Simulation summary

| Compound | Symmetry | Case | Method | Result |
|---|---|---|---|---|
| TaCo₂Ni | - | slab cut parallel to the (0001) plane, about 12 Å thick (on the ordered crystal's own axes), with Ir for the outermost Co | GGA-PBEsol | density of states within about 0.2 eV of the Fermi level 0.923 states/eV per atom; spin polarisation near the Fermi level -6.74 %; largest spin moment on one atom 0.266 μB |
| Nb₅WMn₄ | P4/mmm, tetragonal | - | r²SCAN | density of states within about 0.2 eV of the Fermi level 0.521 states/eV per atom |